Calculated properties

vdW-DF-C09 run on La5ScZn4, (110) film, thickness of about 8 Å, with substitution of the outermost Zn by Cd finished: DOS within ~0.2 eV of E_F = 1.142 states/eV per atom
DFT-r2SCAN run on orthorhombic Al3As5Ga3P (Pmm2) finished: calculated widest gap in the density of states around E_F = 1.721 eV, calculated energy separation between the highest filled and lowest empty states = 1.721 eV
BEEF-vdW run on orthorhombic Cu4Pd8ScY3 (Immm) (remark: doubtful: it includes the strain energy of another functional's geometry) finished: formation enthalpy = -0.64 eV per atom
DFT-HSE06 run on (100)-oriented tetragonal CaIrP surface (I4_1md), 8.3 Å slab (remark: doubtful: it includes the strain energy of another functional's geometry) finished: surface energy per unit area = 1.12 J m-2
DFT-HSE06 run on trigonal BaGaGeH (P3m1) finished: calculated widest gap in the density of states around E_F = 0.881 eV, calculated energy separation between the highest filled and lowest empty states = 0.881 eV
DFT-r2SCAN run on monoclinic Ge2N8Si3Sn (Pm), neutral Ge monovacancy (site 2 of 2), 28-atom simulation cell, with respect to the elemental phases finished: E_form = 8.87 eV
DFT-r2SCAN run on Cd4Se3Te (Cm) finished: formation enthalpy = -0.69 eV per atom
r²SCAN+SOC run on (100)-oriented tetragonal BaPPd surface (I4_1md), 8.7 Å slab finished: surface energy per unit area = 0.82 J m-2
rVV10 run on trigonal AgS2Y (P3m1), neutral Y-on-Ag antisite defect, 36-atom simulation cell finished: calculated widest gap in the density of states around E_F = 1.971 eV, calculated energy separation between the highest filled and lowest empty states = 0.000 eV
PET-OMat-S (machine-learned potential) run on Ge3SSeTe (Cm) (remark: without LO-TO splitting) finished: maximum zone-center phonon frequency (no LO-TO splitting) = 229 cm⁻¹
DFT-r2SCAN run on SrTiSb2 (R-3m), (11-20) surface, 4.1 Å film finished: calculated E_g^dir = 0.998 eV
DFT-r2SCAN run on orthorhombic CoV5 (Cmmm) finished: formation enthalpy = -0.07 eV per atom
SOGGA run on (100)-oriented monoclinic AsPSr2Zn surface (P2_1/m), 14.1 Å slab finished: E_vac − E_CBM = 2.55 eV
DFT-HSE06 run on (100)-oriented tetragonal Ag2LaPd5 surface (I4/mmm), 8.3 Å slab (remark: doubtful) finished: DOS within ~0.2 eV of E_F = 0.148 states/eV per atom
PBEsol+D3(BJ) run on monoclinic Bi2S3Sb2Te3 (Pm), sheet, 2-layer stack finished: ionization potential = 5.21 eV
DFT-HSE06 run on cubic BPd2Pt6 (Fm-3m), Cu-for-Pt substitution, substituted fraction x = 1/24 finished: DOS within ~0.4 eV of E_F = 0.863 states/eV per atom
SOGGA11 run on cubic CoGaRhZn (F-43m), neutral Rh-on-Co antisite defect, 32-atom simulation cell, with respect to the elemental phases finished: E_form = -0.80 eV
PBEsol+DMFT run on monoclinic Co2CuGe2 (P2/c) finished: largest persistent d-electron local moment in the paramagnet = 0.214 μB, maximum short-time (τ = 0) d-shell moment = 1.377 μB
DFT-HSE06 run on Sr2Ca2Mg (I4/mmm), (100) surface, 6.2 Å film (remark: doubtful: it includes the strain energy of another functional's geometry) finished: surface energy per unit area = 0.50 J m-2
DFT-r2SCAN run on (110)-oriented tetragonal Al3Y4Zn surface (P4/mmm), 7.5 Å slab finished: mean nearest-neighbour distance = 3.081 angstrom, separation of the film's two opposite outermost atomic planes = 5.223 angstrom, minimum nearest-neighbour distance = 2.996 angstrom
DFT-HSE06 run on tetragonal Ni5Pd4 (I4/mmm) (remark: doubtful: the cells may be in different spin or electronic states, so their differences needn't come from the stated change) finished: DOS within ~0.4 eV of E_F = 0.407 states/eV per atom, spin polarisation near the Fermi level = -56.60 %, maximum spin magnetic moment on a single atom = 1.037 μB
vdW-DF-cx run on orthorhombic Al5PSb4 (Imm2), neutral Sb-on-P antisite defect, 70-atom simulation cell finished: calculated widest gap in the density of states around E_F = 0.841 eV, calculated energy separation between the highest filled and lowest empty states = 0.841 eV
DFT (LDA) run on orthorhombic Co3IrSi2 (Pmc2_1) finished: DOS within ~0.4 eV of E_F = 0.972 states/eV per atom, spin polarisation near the Fermi level = -8.44 %, maximum spin magnetic moment on a single atom = 0.470 μB
vdW-DF-cx run on rhombohedral AgCa2O6Ru (R3), neutral Ru monovacancy, 40-atom simulation cell, with respect to the elemental phases (remark: doubtful: it includes the strain energy of another functional's geometry) finished: E_form = 6.60 eV